Mg2ScPaN4 (No. 10) was studied in r²SCAN shifted to the HSE06 gap, where its refractive index in the long-wavelength limit equals 2.52, its high-frequency relative permittivity equals 6.37, its RI at 589 nm equals 2.65, its birefringence Δn at long wavelengths equals 0.190, its Δn(589 nm) equals 0.210 and its Abbe value equals 15.